cubic Sc$_2$O$_3$ (#206), nitrogen replacing oxygen (N$_{\mathrm{O}}$), charge +4, C1 symmetry
functional: r2SCAN meta-GGA
⟨d(N–O)⟩ over 2 O neighbors of the defect N: 1.363 Å
total spin magnetic moment: 1 Bohr magnetons